Calculated properties

| Compound | System | Functional | Remark | Nuclear quadrupole coupling constant C_Q of ²H [MHz] | Quadrupole asymmetry parameter η |
|---|---|---|---|---|---|
| amorphous mixed oxide of indium, gallium and zinc in the atomic proportions 1:2:1 | H atom (neighbours Ga at 1.55 Å (which has 3 O); nearest O at 2.70 and 2.71 Å) at an O vacancy holding one H (charge -1; as H on metal; the missing O was bonded to 3 In and 1 Ga; nearest metals Ga at 2.3 Å, In at 2.3 Å, In at 2.4 Å, In at 2.5 Å and Zn at 3.1 Å) | HSE06 on r2SCAN geometries | such values missed their lab check, which had only other elements; a learned potential made the glass; it may ionize in a larger cell; metals trap two of the electrons, and in HSE06 such forms are almost never as stable as charge +1; includes a lasting rearrangement of the glass | 0.083 | 0.06 |
| amorphous In-Ga oxide (In:Ga = 1:1) | H atom (of a hydroxyl; nearest O at 0.971 and 2.31 Å; its O has Ga at 1.89 Å (which has 4 O), In at 2.28 Å (6 O)) at an O vacancy holding two H (charge +2; as one H on metal and a hydroxyl; the missing O was bonded to 1 In and 2 Ga; nearest metals Ga at 1.8 Å, Ga at 1.9 Å, In at 2.4 Å, Ga at 3.4 Å and In at 3.8 Å) | DFT-r2SCAN | such values missed their lab check, which had only other elements; a learned potential made the glass | 0.283 | 0.05 |
| amorphous mixed oxide of indium, gallium and zinc in the atomic proportions 3:1:2 | H atom (neighbours Zn at 1.63 Å (which has 3 O), Ga at 1.91 Å (4 O), In at 2.33 Å (3 O); nearest O at 2.43 and 2.56 Å) at an O vacancy holding one H (charge -1; as H on metal; the missing O was bonded to 2 In, 1 Ga and 1 Zn; nearest metals Zn at 1.9 Å, Ga at 2.0 Å, In at 2.1 Å, In at 2.4 Å and Ga at 3.4 Å) | HSE06 on r2SCAN geometries | such values missed their lab check, which had only other elements; a learned potential made the glass; it may ionize in a larger cell; metals trap two of the electrons, and in HSE06 such forms are almost never as stable as charge +1 | 0.052 | 0.72 |
| amorphous InGaZnO4 | H atom (of a hydroxyl; nearest O at 0.973 and 2.13 Å; its O has In at 2.24 Å (which has 5 O), In at 2.28 Å (6 O), In at 2.40 Å (5 O)) at interstitial H (charge -1; as a hydroxyl; nearest metals Zn at 2.4 Å, Zn at 2.6 Å, In at 2.8 Å, In at 2.8 Å and In at 2.9 Å) | LAK on r2SCAN geometries | such values missed their lab check, which had only other elements; a learned potential made the glass; it may ionize in a larger cell; metals trap two of the electrons, and in HSE06 such forms are almost never as stable as charge +1 | 0.275 | 0.04 |